formula	symmetry	system	theory	remark	result	experiment
D03 triiron aluminide	-	+0.75% [110] uniaxial strain	LDA	-	N(E) within ~0.2 eV of EF 1.174 states/eV per atom; avg. Fermi velocity vF 1.843 10⁵ m/s; spin polarization P close to the Fermi level 8.90 %; largest on-site spin moment 2.184 μ_B; magneto-crystalline anisotropy energy per atom (positive values indicate an easy axis) 0.005 meV atom⁻¹; magnetocrystalline anisotropy energy density (positive for an easy axis) 0.079 MJ/m³	unstrained Fe3Al (D03, Fm-3m): ordered moment = 1.46 μB (for Fe, 298 K, A site, neutron diffraction), magnetic anisotropy constant = -0.019 MJ/m³ (80 K, ordered)
magnesium orthotitanate (Mg2TiO4)	Imma, no. 74	-	HSE06	-	calculated Eg 5.2 eV	-
PbCrF6	Fm-3m	-	SCAN	-	N(E) within ~0.2 eV of EF 1.008 states/eV per atom; spin polarization P close to the Fermi level 100 %; largest on-site spin moment 1.989 μ_B	-
hexagonal lithium iodate	-	-1% [0001] uniaxial strain	LDA	-	calculated Eg 2.6 eV	unstrained LiIO3 (P63): band gap = 4.0 eV (298 K)
KRhCl6	R-3	-	PBEsol	-	second-order elastic constant C11 24.12 GPa; second-order elastic constant C12 22.03 GPa; second-order elastic constant C13 15.89 GPa; second-order elastic constant C33 36.93 GPa; second-order elastic constant C44 12.35 GPa	-
La6GdSe8	Fm-3m, no. 225	-	PET-OMat-S (machine-learned potential)	-	formation energy from the elements -2.0 eV/atom	-
GeSiC	Ima2, no. 46	at a pressure of 9 GPa	WC	-	N(E) within ~0.2 eV of EF 0.360 states/eV per atom	-
PbHgSi2P4	I-4, no. 82	-	SOGGA11	doubtful: it includes the strain energy of another functional's geometry	formation energy from the elements 0.0 eV/atom	-
Mg4SSe3	Amm2	+3.6% biaxial strain in the (001) plane	r²SCAN	-	electron effective mass 0.23 m_e	-
TiTaCr2N4	Pmm2, no. 25	at a pressure of 4.5 GPa	r²SCAN	doubtful: two programs disagree under PBEsol	k (589 nm) 2.503; k (193 nm) 1.608	-
Ta5V4Co	P4/mmm, no. 123	-	PBEsol	-	crystallographic density Dx 12.93 g/cm^3; average nearest-neighbor distance ⟨dNN⟩ 2.682 Å; lattice parameter a 3.108 Å; lattice parameter c 15.53 Å; average of the 8 shortest interatomic distances from the V site 2.701 Å	-
ScVIr6	P4/mmm, no. 123	-	PET-OMat-S (machine-learned potential)	-	formation energy from the elements -0.6 eV/atom	-
VMoCr2C2	Pm, no. 6	-	r²SCAN	-	crystallographic density Dx 7.159 g/cm^3; average nearest-neighbor distance ⟨dNN⟩ 1.984 Å; lattice parameter a 4.455 Å; b 2.879 Å; lattice parameter c 4.977 Å; angle β between the conventional lattice vectors a and c 92.93 deg	-
V5CoPb2	P-4m2	-	MACE-MPA-0 (machine-learned potential)	without LO-TO splitting	ω_max(Γ) 202 cm⁻¹	-
NiAg5	Cmmm, no. 65	-	optB88-vdW	doubtful: it includes the strain energy of another functional's geometry	formation energy from the elements 0.1 eV/atom	-
Nb3VS8	P-6m2, no. 187	-	rVV10	-	K0 50 GPa	-